Simulation summary

Calculations on GeTi2SnO6 (Fm-3m) with r2SCAN yield a hole mass (harmonic mean over directions) of 0.414 m_e.
Calculations on SnSi2O6 (C2) (-0.8% biaxial strain in the (001) plane) with PBE yield a hole mass (harmonic mean over directions) of 2.919 m_e.
With PBEsol+D3, we obtain for orthorhombic BiTeBr (No. 62) a hole mass (harmonic mean over directions) of 1.491 m_e.
With PBEsol, we obtain for trigonal Al₂GaN₃ (No. 156) (remark: doubtful) a hole mass (harmonic mean over directions) of 0.573 m_e.
With PBE, we obtain for monoclinic CdSiO₃ (No. 12) ((100) in-plane biaxial strain of -1.5%) (remark: doubtful) a hole mass (harmonic mean over directions) of 2.114 m_e and an energy relative to the unstrained cell of 4.478 meV/atom.
With PBE+D4, we obtain for orthorhombic Li₂KF₃ (No. 71) (under 4.5 GPa) (remark: doubtful) a hole mass (harmonic mean over directions) of 3.069 m_e.
With PBEsol, we obtain for orthorhombic TaPb₂ScO₆ (No. 25) ((001) in-plane biaxial strain of +1%) (remark: doubtful) a hole mass (harmonic mean over directions) of 0.698 m_e.
With PBEsol, we obtain for wurtzite-derived MgGeN₂ a hole mass (harmonic mean over directions) of 0.566 m_e.
Calculations on 2H-AlN with PBEsol yield a hole mass (harmonic mean over directions) of 0.652 m_e.
Calculations on monoclinic ordered Hf₀.₇₅Zr₀.₂₅Se₂ (No. 12) ((100) in-plane biaxial strain of +2%) with PBE+D3(BJ) (remark: doubtful: the gap is so narrow that the bands may be inverted) yield a hole mass (harmonic mean over directions) of 0.403 m_e.
Calculations on cubic NbGaSr₂O₆ (No. 225) with RPBE (remark: doubtful) yield a hole mass (harmonic mean over directions) of 1.249 m_e.
Calculations on monoclinic ordered Ge₀.₂₅Si₀.₇₅O₂ (No. 12) with LDA yield a hole mass (harmonic mean over directions) of 1.264 m_e.
Calculations on β-Si3N4 (P63/m) (-1.5% uniaxial strain along [0001]) with GFN1-xTB (tight binding) yield a hole mass (harmonic mean over directions) of 1.740 m_e, an energy relative to the unstrained cell of 2.642 meV/atom and a uniaxial stress, positive in tension of -5.006 GPa.
With optB88-vdW, we obtain for trigonal TiSiC₂ (No. 156) (remark: doubtful) a hole mass (harmonic mean over directions) of 0.713 m_e.
Calculations on rhombohedral InGaO₃ (No. 160) with RPBE (remark: doubtful: it relaxed to a cell whose proportions differ from the given one's by over 8%) yield a hole mass (harmonic mean over directions) of 3.123 m_e.
Calculations on trigonal MgGe₂ZrO₅ (No. 156) ((0001) in-plane biaxial strain of +0.75%) with optB88-vdW yield a hole mass (harmonic mean over directions) of 4.195 m_e.
Calculations on hexagonal MoSSe (No. 187) with optB88-vdW yield a hole mass (harmonic mean over directions) of 0.782 m_e.
With PBE, we obtain for monoclinic Sn₃GeSi₂N₈ (No. 6) (remark: doubtful) a hole mass (harmonic mean over directions) of 2.768 m_e.
With PBE+D3, we obtain for Ag5PS4Cl2 (Amm2) (+3% uniaxial strain along [001]) a hole mass (harmonic mean over directions) of 1.425 m_e.
With GLLB-SC, we obtain for trigonal ordered Hf₀.₅Zr₀.₅S₂ (No. 164) (uniaxial [11̄00] strain of -0.8%) a hole mass (harmonic mean over directions) of 0.715 m_e.
Calculations on tausonite (TiSrO₃) (under 10 GPa) with LDA (remark: doubtful) yield a hole mass (harmonic mean over directions) of 1.069 m_e.
Calculations on SiGe (C2/c) with MS2 yield a hole mass (harmonic mean over directions) of 0.192 m_e.
With LDA, we obtain for monoclinic ordered Sn₀.₅Si₀.₅O₂ (No. 5) (remark: doubtful) a hole mass (harmonic mean over directions) of 6.421 m_e.
Calculations on orthorhombic Pb₄Ge₂Se₄TeS (No. 38) with RPBE yield a hole mass (harmonic mean over directions) of 0.187 m_e.
With r²SCAN+D3(BJ), we obtain for trigonal Ga₃PAs₂ (No. 156) a hole mass (harmonic mean over directions) of 0.138 m_e.
Calculations on hexagonal Sn₃Zn₂O₈ (No. 186) ((0001) in-plane biaxial strain of -1%) with PBEsol (remark: doubtful) yield a hole mass (harmonic mean over directions) of 2.857 m_e.
With PBEsol, we obtain for orthorhombic Ti₂N₂O (No. 36) (remark: doubtful) a hole mass (harmonic mean over directions) of 1.791 m_e.
With r2SCAN, we obtain for trigonal AlYBN₃ (No. 156) a hole mass (harmonic mean over directions) of 0.936 m_e.
Calculations on tetragonal PbZrBa₂O₆ (No. 123) ((110) in-plane biaxial strain of -0.5%) with PBEsol (remark: doubtful) yield a hole mass (harmonic mean over directions) of 1.191 m_e.
Calculations on rhombohedral Ga₂InScO₆ (No. 146) ((0001) in-plane biaxial strain of -0.5%) with LDA (remark: doubtful) yield a hole mass (harmonic mean over directions) of 2.496 m_e.
Calculations on cubic WNiSr₂O₆ (-2.4% biaxial strain in (111), no Poisson relaxation) with PBEsol (remark: doubtful) yield a hole mass (harmonic mean over directions) of 0.675 m_e.
With PBEsol, we obtain for tetragonal Rb₄HCl₃ (No. 139) a hole mass (harmonic mean over directions) of 2.379 m_e and an energy relative to the P4/mmm order of -0.011 meV/atom.